| Compound | Space group | Theory | Result |
|---|---|---|---|
| Co5(TeO3)4Cl2 | C2/c | r2SCAN+U+rVV10 | 3p-projected electron count per Cl site in the occupied bands 5.6; chlorine 3p band centre (filled states only, valence band top at zero) -2.03 eV; 2p-projected electron count per O site in the occupied bands 5.1; oxygen 2p band centre (filled states only, valence band top at zero) -3.40 eV |
| RbK2Al3F12 | R-3m, rhombohedral | r2SCAN | volume 14.2 A^3/atom |
| MnScInTe3 | Cmcm, orthorhombic | r2SCAN+rVV10 | 44 component of the elastic stiffness tensor in Voigt notation 3.2 GPa; 55 component of the elastic stiffness tensor in Voigt notation 22.7 GPa; 66 component of the elastic stiffness tensor in Voigt notation 25.5 GPa |
| TaIr4Al5 | P4/mmm, tetragonal | r2SCAN | N_5d(EF) of Ta in states/(eV·Ta atom) 0.51; N_5d(EF) of Ir in states/(eV·Ir atom) 0.16; N_3p(EF) of Al in states/(eV·Al atom) 0.067 |
| SrCuScS3 | Cmcm, orthorhombic | r2SCAN | a-axis hole mass mh,a 0.42 m_e; effective hole mass along the crystallographic c axis 1.2 m_e; mh* (∥ b) 2.4 m_e |
| Na2TiSb2S6 | C2/m, monoclinic | r2SCAN | mh* (∥ b) 0.13 m_e; mh at 2° to [100] 0.25 m_e; hole mass 2° off the ab-plane normal 3.6 m_e |
| Y3ZrSb4 | P2/c, monoclinic | r2SCAN+rVV10 | volume 28.1 A^3/atom |
| Zr3Rh2PdZnAl2 | Amm2, orthorhombic | r2SCAN | interband ε2 at 0.5 eV 79; interband ε2 at 0.75 eV 31; interband ε2 at 1 eV 31; interband ε2 at 1.25 eV 24; interband ε2 at 1.5 eV 27; interband ε2 at 2 eV 26 |